Crystal, Space group, System, Method, Cell volume per atom [Å3/atom]
TiTa2Ge6, "C222, no. 21", -, SevenNet-0 (machine-learned potential), 16.3
V4FeW3, "Im-3m, no. 229", -, GGA-PBEsol, 13.5
Y2Mn4SnSi3, Amm2, -, GGA-PBEsol, 16.3
CdGa3, P4/mmm, -, TM, 18.4
Cd5SSe3Te, "R3m, no. 160", -, r²SCAN, 29.3
CaMgSe2, P4/mmm, -, optB88-vdW, 23.9
SrCaAgP, "F-43m, no. 216", -, HSE, 25.3
LiIrTe2, "P6_3/mmc, no. 194", -, MACE-MPA-0+D3(BJ) (machine-learned potential), 22.6
Na2InAlSe4, "I-4, no. 82", -, HSE, 28.6
GeSiC2, "P-4m2, no. 115", +2.4% biaxial strain in the (001) plane, GFN1-xTB (tight binding), 12.1
scheelite-type BaWO4, "I4_1/a, no. 88", +3% biaxial strain in the (001) plane, PET-OMat-S (machine-learned potential), 18.2
BaInSnH, "P3m1, no. 156", -, r²SCAN, 26.8
MgSe, "R3m, no. 160", +0.8% uniaxial strain along [1-100], PET-MAD-S 1.6+D3(BJ) (machine-learned potential), 26.0
La6Cu2SiGeSe14, "P3, no. 143", -, r²SCAN, 25.8
BeZn5SSe5, Pm, at 1 GPa, GGA-PBEsol, 20.6
Mg3Pt2ZnGa3, "P-62m, no. 189", -, GAM, 16.9